Simulation summary

Q: What does hybrid DFT (HSE06) give for a Ge dopant on a Ga site in GaAl4As2Sb3 in I-4m2 (1/5 substitution)?
A: The substitution energy is 1.69 eV.

Q: What does optB88-vdW give for a Ti dopant on a Ca site in CaPd6Bi in P4/mmm (1/4 substitution) (remark: doubtful: it includes the strain energy of another functional's geometry)?
A: The substitution energy is -0.23 eV.

Q: What does hybrid DFT (HSE06) give for V substituting for Ag (site 2 of 2) in Ag3AsS4 in Pmn21 (1 in 12) (remark: doubtful: it includes the strain energy of another functional's geometry)?
A: The substitution energy is -0.86 eV.

Q: What does DFT (r2SCAN) give for a Mo dopant on a Nb site (site 1 of 3) in Nb3V2C2N3 in P3m1 (1/12 substitution)?
A: The substitution energy is 0.25 eV.

Q: What does SevenNet-l3i5 (machine-learned potential) give for a Ge dopant on a Cd site in cadmium(II) telluride (CdTe) (1/16 substitution)?
A: The substitution energy is 1.29 eV.

Q: What does DFT (PBEsol) give for a Zn dopant on a Cd site in Ra2CdBi2 in C2/c (1/6 substitution)?
A: The substitution energy is 0.12 eV.

Task: estimate the r2SCAN+SOC result for a Bi dopant on a Ta site in L12 TaIr3 (1/8 substitution).
Answer: substitution energy 4.88 eV

Task: estimate the PET-OMAD-S (machine-learned potential) result for a Na dopant on a Zr site in zirconium disilicide (ZrSi2) in C2/c (1/10 substitution).
Answer: substitution energy 3.65 eV

Task: estimate the DFT (r2SCAN) result for a Zn dopant on a Si site (4-fold site) in La2Pt4InSi3 in C222 (1/9 substitution).
Answer: substitution energy 0.01 eV

Q: What does r2SCAN+rVV10+SOC give for a La dopant on a W site in WAlO4 in Cmmm (1/4 substitution)?
A: The substitution energy is -2.08 eV.

Q: What does r2SCAN+rVV10 give for Cl substituting for O (next to 1 Ni and 2 W) in NiWO4 in P2/c (1 in 16) (remark: not the ground state; doubtful: it includes the strain energy of another functional's geometry)?
A: The substitution energy is 3.33 eV.

Task: estimate the r2SCAN+rVV10 result for a Hf dopant on a Sc site in CsCl-type ScCo (1/16 substitution).
Answer: substitution energy -0.51 eV

Q: What does DFT (PBEsol) give for a Ti dopant on a Nb site (14-fold site) in Nb6CP2 in C2/m (1/18 substitution)?
A: The substitution energy is -0.42 eV.

Task: estimate the DFT (PBEsol) result for a N dopant on an O site in Fe3AuO in Cmcm (1/6 substitution).
Answer: substitution energy 1.24 eV

Task: estimate the DFT (r2SCAN) result for P substituting for C in PbCO2Cl in C2/m (1 in 8) (remark: doubtful: the cell's symmetry or starting geometry may have kept it from a lower structure).
Answer: substitution energy 0.31 eV

Task: estimate the optB88-vdW result for a Sn dopant on an Al site in MgZr6Al in P4/mmm (1/4 substitution) (remark: doubtful: it includes the strain energy of another functional's geometry).
Answer: substitution energy -0.30 eV

Q: What does SevenNet-l3i5 (machine-learned potential) give for an Au dopant on a Zn site (site 1 of 4) in Hg2Zn4SeTe5 in P3m1 (1/12 substitution)?
A: The substitution energy is 0.98 eV.

Task: estimate the DFT (r2SCAN) result for a Sn dopant on a Bi site in SrBi2Al2O7 in R32 (1/8 substitution).
Answer: substitution energy 0.30 eV

Q: What does r2SCAN+SOC give for an Al dopant on a Ge site in TiGeO4 in Cmmm (1/4 substitution)?
A: The substitution energy is -1.88 eV.

Q: What does DFT (r2SCAN) give for an As dopant on a Se site in CuGePSe in R3m (1/13 substitution)?
A: The substitution energy is 0.96 eV.

Task: estimate the r2SCAN+SOC result for Zn substituting for Pd in Pd2P in Fm-3m (1 in 16) (remark: doubtful).
Answer: substitution energy 0.50 eV

Task: estimate the SOGGA result for a Cd dopant on an Al site (site 2 of 3) in ScGa3Al3N7 in Cm (1/9 substitution) (remark: doubtful: it includes the strain energy of another functional's geometry).
Answer: substitution energy 5.48 eV

Task: estimate the hybrid DFT (HSE06) result for C substituting for N (site 2 of 3) in Nb4VN5 in P-6m2 (1 in 20).
Answer: substitution energy 2.00 eV

Q: What does r2SCAN+SOC give for a Cs dopant on a Rb site (site 1 of 3) in Rb3KAu2Sb2 in Pm (1/12 substitution) (remark: doubtful: it includes the strain energy of another functional's geometry)?
A: The substitution energy is -0.04 eV.